First-principles data

| Crystal | Symmetry | Theory | Remark | ΔH_mix relative to CaMn2O8 (P-3m1) and CaRe2O8 (P-3m1) [meV/atom] |
|---|---|---|---|---|
| Ca2MnRe3O16 | Cm, #8 | GAM | doubtful: it includes the strain energy of another functional's geometry | 0.021 |